| formula | space group | theory | result |
|---|---|---|---|
| Sr₃PbN | Pnma | r²SCAN | atomic volume 29.8 Å3/atom |
| Na₂TiAs₂ | Ibam | r2SCAN+rVV10 | formation energy from the elements -0.70 eV per atom |
| NaAgF₄ | I4/mcm | r2SCAN, of the electrons alone, at long wavelengths | index of refraction 1.637; Δn 0.079 |
| CsLiHgS₂ | I-4m2 | G0W0@r2SCAN (with r2SCAN's spin-orbit coupling added) | calculated G0W0+SOC direct band gap 2.70 eV; lowest direct bandgap relative to the fundamental bandgap (one-shot GW with spin-orbit interaction) 0.00 eV |
| Li₃HgSe | P4/nmm | r2SCAN+rVV10 | hyperbolic bandwidth 0.52 eV; C*ab 12; color coordinate L* 74; colour coordinate a* -4; yellowness (b*) 12; lowest of the three principal plasma energies 0.72 eV |
| BaBiSe | P4/nmm | GGA-PBE | magnetization M 0.00 μB per atom |
| Na3TaO4 | C2/m | r²SCAN | ion-clamped dielectric constant 2.68; frequency of the lowest Γ-point optical mode 59 1/cm; highest phonon frequency at Γ with the non-analytical term correction 807 1/cm |
| InTeCl (indium telluride chloride) | Pmn2₁ | HSE06+D3 | formation energy from the elements -0.76 eV per atom |